First-principles data

1. tetragonal BTO (space group P4mm), indium atom occupying a barium lattice site: DD-RSH-CAM (remark: the perfect host is probably unstable at 0 K; this method missed its lab check on levels) zero phonon line (hole capture at charge 0) 3.03 eV, relaxation energy (hole capture at charge 0) 1.00 eV, mean phonon energy (hole capture at charge 0) 56 meV, lower bound on the Huang Rhys factor (hole capture at charge 0) 17.8, classical barrier to nonradiative capture (hole capture at charge 0) 1.04 eV, emission peak if radiative (hole capture at charge 0) 2.03 eV